Calculated properties

the reaction Si3H8* → SiH3SiH2SiH2* + H* on Ni-terminated δ-Ni2Si(100) (axes b < a < c) precovered with 2.9 CH2CHCH2 per nm², 1.05 nm² cell by harmonic transition-state theory on r2SCAN+rVV10//rev-vdW-DF2 (remark: the same calculation in rev-vdW-DF2 missed its lab check on clean surfaces' barriers; the layer rearranges into a higher form than its reference, and a lower one may exist; an adsorbate has partly split) -> 300 °C reverse rate constant per site at unit coverages, log10(k/s⁻¹) 8.3
a-Si2N2O carrying 1.7 NH2, 3.4 OH and 3.4 NH groups per square nanometre, O atom (bonded to N and Si of the surface) of adsorbed atomic O, 0.85 nm⁻² coverage by HSE06 ΔSCF on r2SCAN+rVV10 geometries (remark: its lab check passed, but had no case like this; one small patch, and a learned potential made the glass; the surface is metastable, as it has a lower form; a bond of the surface opens) -> BE(O 1s) relative to E_vac of the surface prior to adsorption (single-line experimental calibration) 537.14 eV, binding energy offset of the oxygen 1s photoemission peak from the substrate's own peak 0.82 eV
the first transition state in the aqueous cleavage of the Si-H bond of SiH(NH2)2-H (a cluster model of hydrogen-rich nitride or polysilazane) by HF2⁻, 3 further explicit waters, etchant at 1 mol/L, associative path; at this point: Si-F forms by ωB97M-V/SMD//B3LYP-D4 -> WBI of the Si–H bond to the leaving group 0.90, intrinsic atomic orbital (IAO) charge on the Si center 1.25 e, IAO charge q(H) of the leaving atom -0.17 e, Si-F WBO (bond being formed) 0.09
saddle point of the gas-phase Ti(CH3)Cl3 + (CH3)2NNH2 → Ti(CH3N(CH3)NH)(CH3)Cl2 + HCl protolysis step, on the singlet surface by ωB97X-D3(BJ) -> forming H–Cl bond length 1.78 angstrom, Mayer bond index for the forming H-Cl bond 0.41
surface reaction SiF4* → SiF3* + F* on CsCl-type RuSi (110), Ru/Si-terminated, carrying 12.3 F per nm² beforehand, in-plane cell area 0.97 nm² by harmonic transition-state theory on rev-vdW-DF2 (remark: this method missed its lab check on clean surfaces' barriers; the surface itself rearranges; the layer rearranges into a lower form than its reference; an adsorbed state may be short-lived; the layer has a lower arrangement that the search missed; counts from the reactant's rearranged layer; may include a further rebuilding of the surface) -> log10 kf(200 °C) in s⁻¹ -10.4, log10 kf(300 °C) in s⁻¹ -6.6, log10 kf(400 °C) in s⁻¹ -3.9
P21/c monoclinic ZrO2 with cation-site Y (6.25%) and anion-site Cl (3.12%), cell and ions relaxed to zero stress, single Zr30Y2O62Cl2 SQS cell by PBEsol -> mean static dielectric constant at fixed strain 21.1, minimum principal value of the static relative permittivity tensor at fixed strain 17.6, intermediate principal static dielectric constant at constant strain 22.2, highest principal component of the static clamped-strain permittivity 23.6
fragmentation of surface-bound Ni(CH3N(CH3)CH2CHN(CH3)CH3) into adsorbed atomic nickel and adsorbed CH3N(CH3)CH2CHN(CH3)CH3 on the aluminum-terminated NiAl(100) facet by RPBE//rev-vdW-DF2 (remark: this method puts whole depositions too far uphill) -> surface reaction energy ΔE, each adsorbate in its own cell 0.06 eV
wurtzite GaN [P63mc], pair made of a native gallium interstitial and a cadmium-on-gallium substitution, charge +1, spin 1/2, about Cs symmetry, nucleus: N with 3 Ga at 1.90 to 1.92 Å and 1 Cd at 2.21 Å, 2.73 Å from the atom with the most spin, mean of 2 alike by r2SCAN on HSE06 geometries (remark: this charge is never the stable one; in a test radical the isotropic part was over 25% off the all-electron value) -> isotropic hyperfine parameter A_iso of ¹⁴N 41.1 MHz, ¹⁴N dipolar HFCC A_dip (A∥ = A_iso + 2A_dip) 5.11 MHz
reaction Al(hfac)I* → AlI* + hfac* on Al/Cu-terminated η2-CuAl(001) (axes b < c < a), hfac: hexafluoroacetylacetonate by r2SCAN+rVV10//rev-vdW-DF2 (remark: the same calculation in rev-vdW-DF2 missed its lab check; the barrier may be too low, as DFT didn't follow the whole path) -> Ea from the adsorbed reactant 1.97 eV
a-InGaZnO (In:Ga:Zn = 2:3:1), O atom (neighbours Ga at 1.81 Å (which has 4 O), Zn at 1.90 Å (4 O), Zn at 2.00 Å (3 O); 3.02 Å from the defect) at an O vacancy (charge 0; the missing O was bonded to 2 In, 1 Ga and 1 Zn; nearest metals Zn at 1.4 Å, In at 1.8 Å, In at 2.3 Å, Ga at 2.7 Å and Ga at 3.8 Å) by LAK on r2SCAN geometries (remark: such values missed their lab check; a learned potential made the glass) -> ¹⁷O quadrupolar coupling constant C_Q 4.21 MHz, quadrupole asymmetry parameter η 0.21
otherwise adsorbate-free Si(001)-(2×1) slab containing rebonded SB steps, reaction Br* + H* → HBr(g) (recombinative desorption) at the two atoms of the upper terrace's last dimer (Si-Br and Ge-H), A = 4.73 nm² per surface cell by HSE06-D3(BJ)//r2SCAN+rVV10 (remark: not checked against measurements; a structure isn't fully relaxed; the steps were kept buckled, though a level form with spins is lower in some methods) -> reaction energy with products still adsorbed 2.37 eV
oxygen vacancy with an added hydrogen atom near the interface of Al2O3 deposited on GaN(0001), 1.1 Å into amorphous Al2O3 from interface 1 (Ga face, (0001), of GaN) by r2SCAN (remark: one site in one model; includes a wider rearrangement of the stack; a lower structure may be missing; not checked against measurements) -> E_pass (vs. H2 molecules, EF at GaN midgap, exothermic if negative) -0.57 eV
reaction Al(CH3)(Cp)* → Al(Cp)* + CH3* on Al-terminated Ni2Al3(10-11) by harmonic transition-state theory on RPBE//rev-vdW-DF2 (remark: the barrier may be too low, as DFT didn't follow the whole path) -> log10 kf(200 °C) in s⁻¹ 12.9, log10 kf(300 °C) in s⁻¹ 13.1, log10 kf(400 °C) in s⁻¹ 13.1, 300 °C reverse rate constant per site at unit coverages, log10(k/s⁻¹) 2.8
amorphous InGaZnO4 with an areal OH density of 6.9 groups/nm², reaction O-H* + O-Mg(C5H5)* → (O)2Mg* + CpH (later ligand exchange; following O-H* + MgCp2 → O-Mg(C5H5)* + CpH; the grafted Mg is bonded to one O and one OH of the surface), A = 1.16 nm² per surface cell by HSE06-D3(BJ)//r2SCAN+rVV10 (remark: r2SCAN+rVV10 missed its lab check on barriers; may be largely strain; one patch of a glass that a learned potential made; the path ends above the lowest product, and the step's own rise may be far lower) -> ΔE‡_overall, largest rise from any state to a subsequent one, desorption step included 1.29 eV
Si28B6P4O75 glass (a borophosphosilicate with Si, B and P in the atomic proportions 14:3:2), reaction B-O + HBr → B-Br + H-O of one molecule with one B-O bond, at one 1.37 Å bond chosen for a low-energy saddle point, where the B under attack has 3 O neighbours and the leaving O has 1 B and 1 Si, its other bond lying at 118° to this one by r2SCAN+rVV10 (remark: barely checked against measurements; the glass is a bond-switching model; probably about 0.2 eV too low, to judge by coupled cluster on molecules; the attacked bond doesn't fully break) -> energy of the activated complex relative to the free gas and the bare glass 0.64 eV, activation barrier ΔE‡ referenced to the molecule's most stable precursor state at the bond 1.06 eV
clean Mo(110) surface, surface Mo atom (bonded to 10 Mo, and to W of the adsorbate; level with the adsorbate-free surface's top heavy atom) beside intact adsorbed W(NtBu)2(NMe2)2, 0.65 nm⁻² coverage by RPBE ΔSCF on r2SCAN+rVV10 geometries (remark: its lab check passed, but had no case like this; partly dissociated, with a bond stretched by over 18%; at best metastable, as a reacted form is lower) -> Mo 3d5/2 core-level binding energy relative to EF (calibrated against one experimental peak) 227.63 eV, binding energy offset of the molybdenum 3d5/2 photoemission peak from the substrate's own peak -0.26 eV
Al2O3 on InGa3Zn2O8 (both amorphous), O atom (bonded to 4 Al at 1.89 to 2.13 Å; 2.6 Å from the defect's centre; 1.9 Å into the amorphous Al2O3 from the interface) at an O vacancy (charge 0; 1.9 Å into the amorphous Al2O3 from the interface) in a stack by PBEsol ΔSCF on HSE06 geometries (remark: atoms' shifts narrowly missed their lab check; one small model of the interface) -> O 1s binding energy shift relative to the average inside the defect-free amorphous Al2O3 0.45 eV, ΔE_init(O 1s) relative to the mean binding energy inside defect-free a-Al2O3 0.95 eV, final-state contribution to the O 1s core-level shift relative to the mean line inside defect-free amorphous Al2O3 -0.50 eV
HI adsorbed on Rh(111) already carrying 6.0 Cl adatoms per square nanometre, in-plane cell area 1.01 nm² by rev-vdW-DF2 (remark: this method missed its lab check on clean surfaces) -> surface binding energy of the adsorbate, Eb (negative if bound) -0.79 eV
MFM capacitor at V = 0 (film: Pca21 ZrO2 (001), both electrodes: TiN (111) with Ti termination), 8 cation planes thick, rock-salt TiN strained to fit the film, abrupt single-domain model, polarization counted from cubic fluorite, with 1/2 F added for each outermost cation at its top interface, at the bottom electrode by r2SCAN+rVV10 (remark: this method missed its lab check; a band edge is near the Fermi level in r2SCAN+rVV10, so carriers may spill into the film; electrons in the film probably pin an interface's barrier; includes any change in the interface's bonding) -> change in electron barrier height on polarisation reversal (pointing away from the electrode minus towards it) 0.62 eV
the second transition state in the aqueous cleavage of the In-O bond of In(OH)2(H2O)-OIn(OH)2(H2O) (a cluster model of In2O3) by HF with H3O⁺, 3 further explicit waters, etchant at 1 mol/L, its parts already together, a path on which the metal first binds the new group; at this point: 2 H transfers by ωB97M-V/SMD//B3LYP-D4 -> WBI of the In–O bond to the leaving group 0.25, intrinsic atomic orbital (IAO) charge on the In center 1.64 e, IAO charge q(O) of the leaving atom -0.76 e
additional F atom in a-Ir45Ta55, most stable site in one supercell, with Ta atoms at 2.13, 2.22 and 2.22 Å by r2SCAN (remark: a most stable site has a host atom moved to another place, and a lower one may have been missed; a learned potential made the glass) -> Bader charge on F -0.82 e, approximate partial volume of F 11.4 Å³, maximum atomic displacement in the host (occurring for Ir) 2.10 angstrom
amorphous In-Ga-Zn oxide (In:Ga:Zn = 1:2:1), O atom (of a hydroxyl; neighbours Ga at 2.09 Å (which has 5 O), In at 2.13 Å (6 O), In at 2.48 Å (5 O); H at 0.964 Å; 0.96 Å from the defect) at interstitial H (charge -1; as a hydroxyl; nearest metals Ga at 2.3 Å, Ga at 2.4 Å, In at 2.5 Å, Ga at 2.6 Å and In at 2.9 Å) by HSE06 on r2SCAN geometries (remark: such values missed their lab check; a learned potential made the glass; metals trap two of the electrons, and in HSE06 such forms are almost never as stable as charge +1; includes a lasting rearrangement of the glass) -> ¹⁷O quadrupolar coupling constant C_Q -5.62 MHz, quadrupole asymmetry parameter η 0.77
short-circuited capacitor of tetragonal P4mm BaTiO3 (001) between a SrO-terminated SrRuO3(001) bottom electrode and an Au(001) top electrode, film of 17 cation planes, TiO2-terminated on both sides, cubic SrRuO3 perovskite and fcc gold adopting the film's in-plane lattice, abrupt single-domain model, polarized away from the top interface by spontaneous reversal from the opposite polarity by r2SCAN+rVV10 (remark: not checked against measurements; a band edge is near the Fermi level in r2SCAN+rVV10, so carriers may spill into the film) -> normal component of the zero-field polarisation for the structure at the film's mid-thickness 33.4 μC/cm²
hexagonal BN, carbon-on-boron substitution, spin state with total moment 0 μB for defect charge +1 and 1 μB for defect charge 0 by HSE06 -> mass-weighted atomic displacement between the relaxed +1 and 0 charge states 0.60 amu^½ Å, maximum displacement of any atom between the q = +1 and q = 0 geometries 0.11 angstrom
O vacancy holding one H in amorphous In-Al oxide (In:Al = 2:1) by HISS (remark: a learned potential made the glass; not checked against measurements; some of its traps are shallow in r2SCAN, and may ionise in a larger cell; at some sites another trap is over 1 eV lower) -> σ[ε(+1/-1)], site-to-site 0.43 eV, spread (1σ) of the +1/-1 defect transition level over sites, once any downhill hop has occurred in each charge state 0.41 eV
HfO2/SiO2 doped with La on (001)-oriented Si, Si atom (bonded to 3 O at 1.56 to 1.66 Å and 1 F at 1.66 Å; bonded to the added F; 0.6 Å into the amorphous HfO2 from the SiO2/HfO2 interface nearest the channel's upper face) at an O vacancy with added F (charge +1; at the SiO2/HfO2 interface nearest the channel's upper face) in a stack by HSE06 (remark: one small model of the interface) -> IAO partial charge on Si in the ground state 1.80 e
a-InGaZnO (In:Ga:Zn = 3:2:1), O atom (bonded to 3 In and 1 Ga; 3.08 Å from the defect) at interstitial H (charge -1; as a hydroxyl; nearest metals Ga at 2.3 Å, In at 2.3 Å, In at 2.6 Å, In at 2.9 Å and Ga at 2.9 Å) by LAK on r2SCAN geometries (remark: such values missed their lab check; a learned potential made the glass; it may ionize in a larger cell; metals trap two of the electrons, and in HSE06 such forms are almost never as stable as charge +1) -> ¹⁷O quadrupolar coupling constant C_Q 2.74 MHz
α-Al2O3 [R-3c], Hf on Al's site next to Hf on Al's site, charge +1, spin 1/2, about D3 symmetry, nucleus: O with 3 Al at 1.85 to 2.00 Å and 1 Hf at 2.01 Å, 2.01 Å from the atom with the most spin, mean of 6 alike by r2SCAN on HSE06 geometries -> spin density integrated over the atom's Voronoi cell 0.018 electrons
ZnS [F-43m], tensile axis ∥ [100], all other σij = 0 by r2SCAN (remark: past the first instability in r2SCAN) -> lateral strain normal to both the tensile axis and [010] at 32.5% elongation -7.4 %, lateral strain normal to both the tensile axis and [010] at 35% elongation -7.6 %, lateral strain normal to both the tensile axis and [010] at 37.5% elongation -7.8 %, lateral strain normal to both the tensile axis and [010] at 40% elongation -7.9 %, lateral strain normal to both the tensile axis and [010] at 42.5% elongation -8.0 %, lateral strain normal to both the tensile axis and [010] at 45% elongation -8.1 %
ordered Hf0.5Zr0.5O2 [Pc], pair made of hydrogen in an interstitial position and a titanium-on-hafnium substitution, polar orthorhombic phase, Hf and Zr in alternate (001) planes, charge +1, atom: Hf with 7 O at 2.02 to 2.29 Å, 2.7 Å from the defect by r2SCAN ΔSCF (remark: such values missed their lab check, which had only other elements; the frozen core may make Hf's shifts 10 to 20% too large) -> Hf 4f core-level binding energy shift from the defect-free crystal 0.21 eV, Hf 4f BE shift due to initial-state effects, relative to the perfect lattice 0.20 eV, screening contribution to the Hf 4f binding-energy shift with respect to the pristine crystal 0.01 eV
α-cristobalite SiO2(101) with 4.9 single silanols per nm², reaction O-SiCl3* + OH → O-SiCl2(OH)* + Cl (ligand's substitution by a radical; following O-H* + SiCl4 → O-SiCl3* + HCl; the grafted Si is bonded to one O of the surface), 1.63 nm² cell by HSE06-D3(BJ)//r2SCAN+rVV10 (remark: not checked against measurements; a barrierless path may exist; a lower path may exist) -> E_act (adsorbed reactants → TS) 0.11 eV, energy of the transition state with respect to the infinitely separated reactants 0.03 eV, back-reaction barrier from the surface-bound products 1.20 eV, effective activation barrier E_eff (maximum height of any state above any preceding state, desorption included) 0.31 eV
Si-terminated HfSi(210) slab with CH3F adsorbed (bulk axes b < c < a) by detailed balance with unit sticking on rev-vdW-DF2 (remark: this method missed its lab check on binding energies) -> common logarithm of the desorption rate coefficient k_des in s⁻¹ at 200 °C 9.2, common logarithm of the desorption rate coefficient k_des in s⁻¹ at 300 °C 10.1, common logarithm of the desorption rate coefficient k_des in s⁻¹ at 400 °C 10.8